{"formula": "orthorhombic La₂GeN", "sg": "Cmcm, #63", "xc": "r2SCAN", "4p-projected electron count per Ge site in the occupied bands": 2.7, "barycentre of the filled part of the Ge 4p band referenced to the Fermi energy [eV]": -2.52, "2p-projected electron count per N site in the occupied bands": 3.9, "barycentre of the filled part of the N 2p band referenced to the Fermi energy [eV]": -2.75}
{"formula": "CuInBi", "sg": "F-43m", "xc": "r2SCAN", "shear modulus μ [GPa]": 7.1, "Young's modulus [GPa]": 20.6, "negative ratio of transverse to axial strain": 0.45, "calculated density [g/cc]": 9.06, "bulk modulus −V(∂P/∂V) [GPa]": 65.4, "universal anisotropy index A^U": 14}
{"formula": "C16H13ClO2", "sg": "P21", "xc": "r2SCAN+rVV10 shifted to the HSE06 gap", "nb(589 nm)": 1.68, "RI at 589 nm (8° from the c axis)": 1.97, "refractive index at 589 nm nearly parallel to a*": 2.34}
{"formula": "C15 Ru₂Sm", "xc": "r2SCAN", "CIE L*": 87, "colour parameter a*": 3, "CIELAB b* (+ yellow, − blue)": 4, "C* value in CIELAB color space": 5}
{"formula": "monoclinic C₁₄H₁₄Cl₂N₄O₄", "sg": "P2₁/c, #14", "xc": "r2SCAN+rVV10 shifted to the HSE06 gap", "zero-frequency electronic refractive index": 1.78, "high-frequency dielectric constant": 3.18, "n(589 nm)": 1.84, "Δn(λ → ∞)": 0.322, "optical anisotropy Δn (589 nm)": 0.356, "Vd": 17}
{"formula": "tetragonal C₂₄H₂₀AlCl₄P", "sg": "I4̄, #82", "xc": "HSE06", "calculated VBM–CBM gap [eV]": 4.89}
{"formula": "Cs2Ac2IrO7", "sg": "R-3c", "xc": "r2SCAN", "distance to the convex hull [meV/atom]": 0.0, "E_coh [eV atom⁻¹]": 5.22, "calculated density [g/cc]": 8.05, "formation energy with SOC [eV atom⁻¹]": -2.269}
{"formula": "Sr2BiAlO6", "sg": "P21/c", "xc": "r2SCAN", "C46 [GPa]": 4.8}
{"formula": "rhombohedral BaCdSe₂O₈", "sg": "R3̄, #148", "xc": "r2SCAN", "2p-projected electron count per O site in the occupied bands": 4.9, "occupied O 2p band center relative to the valence band maximum [eV]": -1.96}
{"formula": "tetragonal NiNb₄Ge", "sg": "P4/mcc, #124", "xc": "r2SCAN", "ε1 at 633 nm": 0.18, "imaginary permittivity ε″ at 633 nm": 30}
{"formula": "InCrSnCl6", "sg": "P312", "xc": "HSE06", "calculated smallest direct gap [eV]": 2.15, "bandgap calculated with spin–orbit coupling (SOC) [eV]": 2.08}
{"formula": "monoclinic TaBaCsS₄", "sg": "P2₁/m, #11", "xc": "r2SCAN+rVV10", "C46 [GPa]": -2.4}
{"formula": "trigonal Ta₃SeBr₄Cl₃", "sg": "P3m1, #156", "xc": "r2SCAN + spin-orbit coupling", "spin splitting of the valence band [meV]": 20, "valence-band spin-splitting coefficient α [eV Å]": 0.09, "spin-splitting energy ΔE (CB) [meV]": 9, "spin-splitting coefficient α for conduction electrons [eV Å]": 0.10}
{"formula": "MnCoCuGa", "sg": "F-43m", "xc": "r2SCAN", "mean Bader effective charge QB of Mn [e]": 0.57, "mean Bader effective charge QB of Co [e]": -0.29, "mean Bader effective charge QB of Cu [e]": -0.38, "mean Bader effective charge QB of Ga [e]": 0.09}
{"formula": "rhombohedral Sn₄PdNi₂", "sg": "R3̄m, #166", "xc": "r2SCAN", "remark": "metallic, and in good metals electrons carry most of the heat", "B/G ratio": 2.23, "longitudinal elastic wave velocity (vl) [km/s]": 4.51, "shear sound velocity [km/s]": 2.39, "average sound velocity [km/s]": 2.67, "θD [K]": 298, "amorphous limit of the lattice thermal conductivity [W m⁻¹ K⁻¹]": 0.72}
{"formula": "tetragonal NdPr₄N₅", "sg": "I4, #79", "xc": "r2SCAN shifted to the HSE06 gap", "zero-frequency electronic refractive index": 3.46, "high-frequency dielectric constant": 12.0, "n(589 nm)": 2.92, "Δn(λ → ∞)": 0.538, "optical anisotropy Δn (589 nm)": 0.242, "photon energy hν at the 1 per micron onset of direct absorption [eV]": 0.66}
{"formula": "hexagonal NbFrSe₃", "sg": "P6₃mc, #186", "xc": "r2SCAN+rVV10", "4d-projected electron count per Nb site in the occupied bands": 3.9, "4p-projected electron count per Se site in the occupied bands": 4.5, "occupied Se 4p band center relative to the valence band maximum [eV]": -2.40}
{"formula": "monoclinic CaH₄I₂O₁₀·4H₂O", "sg": "C2/c, #15", "xc": "r2SCAN+rVV10", "energy separation between the two highest valence bands [eV]": 0.00}
{"formula": "monoclinic Pu₃CdK₂O₁₂", "sg": "P2/c, #13", "xc": "HSE06", "calculated VBM–CBM gap [eV]": 2.66}
{"formula": "triclinic VGaLi₂O₄", "sg": "P1̄, #2", "xc": "r2SCAN+U", "electron effective mass mn* (density of states) [m₀]": 3.7, "effective density of states in the conduction band at 300 K [cm⁻³]": 1.8e+20, "separation between the lowest conduction band and the next one of the same spin [eV]": 0.10, "hole effective mass mh* [m₀]": 12, "m*_DOS,h [m₀]": 14, "effective density of states at the valence band edge at 300 K [cm⁻³]": 1.4e+21}
{"formula": "monoclinic W₂U₂C₃", "sg": "C2/m, #12", "xc": "r2SCAN", "calculated density [g/cc]": 14.5}
{"formula": "trigonal GaKRb₂Cl₆", "sg": "P3̄m1, #164", "xc": "r2SCAN+rVV10", "energy separation between the two highest valence bands [eV]": 0.03}
{"formula": "tetragonal IrRu₂Zr₃", "sg": "P4/mmm, #123", "xc": "r2SCAN", "mean Bader effective charge QB of Zr [e]": 1.61, "mean Bader effective charge QB of Ru [e]": -1.51, "mean Bader effective charge QB of Ir [e]": -1.80}
{"formula": "Tm4Mn4Sn7", "sg": "I4/mmm", "xc": "r2SCAN", "average Bader volume of Tm [Å3]": 17.4, "average Bader volume of Mn [Å3]": 14.9, "average Bader volume of Sn [Å3]": 29.0}